Computed values

amorphous SiO2 with 4.1 OH per nm², reaction O-H* + HfCl4 → O-HfCl3* + HCl at a full inhibitor layer of trimethoxy(propyl)silane (bound by Si(nPr)(OMe)3 + H* → SiC5H13O2* + CH4O; 2.8 per nm²), less one molecule per cell,, 1.45 nm² cell, gas at 10 Pa by transition-state theory on HSE06-D3(BJ)//r2SCAN+rVV10 (remark: not checked against measurements; an unconfirmed saddle; one patch of a glass that a learned potential made; the slab has a lower form; with estimated vibrations) → E_a(from adsorbed state, 250 °C) in the Arrhenius rate law 0.42 eV, log10 of the first-order rate constant for reaction of the adsorbed species, in s⁻¹, at 250 °C 9.1, log10 of the back-reaction rate constant in s⁻¹ at 250 °C 10.1, decadic logarithm of the reaction probability per incident molecule at 250 °C 0.0